## orthorhombic NbTaRuCo5 in Pmm2, No. 25, at 7.5 GPa
r2SCAN results
volume: 12 Å³ per atom

## hexagonal CrVAs2Cl2 in P-6m2, No. 187
LDA results
net magnetic moment: 0.1 μB per atom

## orthorhombic AgCuO in Cmme, No. 67
PBE results
density: 6.549 g/cm³
mean distance to the nearest neighbour: 1.939 Å
lattice constant a: 6.065 Å
lattice constant b: 7.428 Å
lattice constant c: 4.219 Å
mean distance from the Ag site to its 2 nearest neighbours: 2.146 Å

## orthorhombic Fe4Co3Ni in Cmmm, No. 65, (001)-plane biaxial strain: -1%
PBEsol results
density: 8.701 g/cm³
mean distance to the nearest neighbour: 2.403 Å
shortest distance from Fe to its first shell of neighbours: 2.397 Å